Simulation summary

When the (10-10) surface of CaAlSbTe [P63mc] is calculated with r2SCAN+rVV10, the E_surf is 0.50 J/m².

We ran DD-r2SCANH with spin-orbit coupling on Al2SnS4 [I422] and found that its DD-r2SCANH minimum direct gap minus fundamental gap is 0.32 eV.